DFT results

formula  symmetry  case  theory  remark  result
(110) CoGa2Ir surface  P4/mmm  8.3 Å thick  DFT-LDA  -  work function 5.12 eV
Rh5Pt7  C2/m  Pd substituting for Pt (next to 6 Pt and 6 Rh), 1 in 21  HSE06 hybrid DFT  -  DOS near E_F (about ±0.4 eV) 1.135 states/eV per atom
Ba3CaLa2Nb2O12  Pm  -  BLYP  doubtful: it includes the strain energy of another functional's geometry  ΔH_f -3.18 eV/atom
(10-10) Ga2InRhSc4 surface  R-3m  4.1 Å thick  HSE06 hybrid DFT  -  DOS near E_F (about ±0.2 eV) 0.705 states/eV per atom
chalcopyrite CdSnP2  I-42d  Re substituting for Sn, 1 in 10  r2SCAN+rVV10  -  total spin moment per cell 1 μ_B; maximum spin magnetic moment on a single atom 0.442 μ_B
Sr2Sn2Bi  Cmmm  (110) surface, 4.4 Å film  HSE06 hybrid DFT  -  DOS near E_F (about ±0.2 eV) 0.951 states/eV per atom
Mg5O6V  C2/m  -  HSE06 hybrid DFT  -  computed band gap 3.04 eV
CuNbO3  P2_1/c  -  r2SCAN meta-GGA  -  ΔH_f -2.16 eV/atom
CuF3  C2/m  -  DFT-LDA  -  magnetic moment 0.50 Bohr magnetons per atom
(100) Al2AsCuSe2 surface  I-4m2  3.9 Å thick  r2SCAN meta-GGA  -  computed E_g (direct) 1.221 eV
Hg5ZnS6  P3m1  neutral S vacancy (site 6 of 6), 36-atom cell, from the pure elements  AM05  doubtful: it includes the strain energy of another functional's geometry  formation energy 1.91 eV
Ga4Li4S4SeTe3  P1  -  HSE06 hybrid DFT  -  ΔH_f -0.97 eV/atom